DFT results

When the reaction SiFI* → SiI* + F* on Si-terminated hexagonal MoSi2(10-11) is calculated with harmonic transition-state theory on optB88-vdW//rev-vdW-DF2 (remark: the same calculation in rev-vdW-DF2 missed its lab check on barriers), the log10 of the backward rate constant in s⁻¹ (300 °C, per site at unit coverages) is 7.1.